crystal, case, method, remark, O K-edge XAS onset shift vs. the same atom in the defect-free structure [eV], O K-edge absorption centroid shift relative to the same atom without the defect [eV]
amorphous In-Ga-Zn-O (In:Ga:Zn = 1:2:1), "O atom (neighbours Ga at 1.80 Å (which has 4 O), Ga at 1.97 Å (5 O), Zn at 2.03 Å (4 O), Zn at 2.49 Å (5 O); 2.17 Å from the defect) at an O vacancy (charge +2; the missing O was bonded to 2 Ga and 2 Zn; nearest metals Ga at 2.1 Å, Zn at 2.2 Å, Zn at 2.5 Å, Ga at 2.6 Å and Ga at 3.4 Å)", r²SCAN with half a core hole, such values missed their lab check; a learned potential made the glass, -0.47, -0.78